First-principles data

* ordered YTlS₀.₅Se₁.₅ [P3m1, trigonal], neutral Y vacancy (next to 6 Se), 32 atoms/cell: LDA (remark: doubtful) total magnetization of the cell 0.000 μB, largest on-site spin moment 0.000 μB
* FePt₃Ga(010) surface [C2/c, monoclinic], film thickness 14.5 Å: HSEsol total magnetic moment per atom 0.84 μB/atom
* ordered Ba₁.₅Sr₀.₅MgS₂Br₂ [Amm2, orthorhombic]: r²SCAN E_f -2.27 eV/atom
* Zr₃Ti₃N [P1, triclinic]: PET-OMat-S (machine-learned potential) shear modulus (VRH average) 43.07 GPa, Hill Young's modulus EH 114.0 GPa, max. Γ phonon freq. (computed cell) 517.0 cm^-1, energy relative to the composition-weighted average of Zr₆N and Ti₆N in their P3̄1m forms 35.78 meV/atom, Voigt-Reuss-Hill Poisson ratio ν_VRH 0.323, longitudinal sound velocity vl (polycrystalline) 5.383 km/s
* ScPdAu₄ [C2/m, monoclinic]: PBEsol E_f -0.50 eV/atom
* CdZn₂STeSe [Cm, monoclinic]: Stillinger-Weber (force field) bulk modulus 70 GPa
* Tl4ZrTe4 [C2/m], neutral Te vacancy (next to 4 Tl and 2 Zr), 27-atom cell: r²SCAN calculated width of the largest electronic gap close to EF 0.962 eV, calculated energy gap between occupied and unoccupied states 0.091 eV
* Ni4Au [C2/m]: r²SCAN calculated band-gap energy 0.00 eV
* SrVCoP₂ [I4̄m2, tetragonal], Co-site Cu, substitution level 1/5: MACE-MPA-0 (machine-learned potential) energy of substitution 0.49 eV
* Pd₄BiAs₃(100) surface [Imm2, orthorhombic], film thickness 9.7 Å: BEEF-vdW N(E) within ~0.2 eV of EF 0.378 states/eV per atom
* ordered CdS₀.₇₅Se₀.₂₅(010) surface [C2/m, monoclinic], film thickness 5.8 Å: BEEF-vdW N(E) within ~0.2 eV of EF 0.347 states/eV per atom
* B2 IrAl [Pm-3m], Sb substituting for Al, 1 in 16: PBEsol N(E) within ~0.4 eV of EF 0.549 states/eV per atom
* ordered InP₀.₈As₀.₂(100) surface [I4̄, tetragonal], film thickness 18.7 Å: HSE06 calculated Eg^dir 1.625 eV
* MgCd2HgTe4 [P3m1]: PBEsol bulk modulus 40 GPa
* PtPd₂Te₆(112̄0) surface [R3̄, rhombohedral], film thickness 10.5 Å: PBEsol N(E) within ~0.2 eV of EF 0.385 states/eV per atom
* Cd2Zn3S5 [C2], (100) surface, 8.8 Å film: HSE06 calculated band-gap energy 2.23 eV
* Zr₃Pd₂Zn₇ [C2/m, monoclinic], neutral Pd vacancy, 36-site supercell, all Δμ = 0 relative to the elemental phases: r²SCAN defect formation enthalpy ΔHf 1.79 eV
* BaGeAsP [I2₁2₁2₁, orthorhombic]: r2SCAN+D3(BJ) (remark: doubtful: it includes the strain energy of another functional's geometry) E_f -0.71 eV/atom
* La2Rh2Pd4B [P4/mmm], neutral Rh vacancy, 36-atom cell, from the pure elements: PET-MAD-S 1.6 (machine-learned potential) defect formation enthalpy ΔHf 1.62 eV
* HgZnTe2 [I-42d]: r²SCAN shear modulus (VRH average) 19.17 GPa, Hill Young's modulus EH 50.32 GPa, elastic modulus C11 60.96 GPa, elastic modulus C12 37.07 GPa, elastic modulus C13 36.82 GPa, elastic modulus C33 59.49 GPa
* RhCo3 [P63/mmc], (0001) surface, 4.1 Å film: PBEsol γ_surf 2.34 J m⁻²
* YScRuAg [P4mm]: TASK N(E) within ~0.2 eV of EF 0.528 states/eV per atom
* PdZrWSe₆, freestanding sheet: r²SCAN (remark: doubtful) work function 5.65 eV
* Be6NiZn [R-3m], (11-20) surface, 5.5 Å film: HSE06 work function 5.04 eV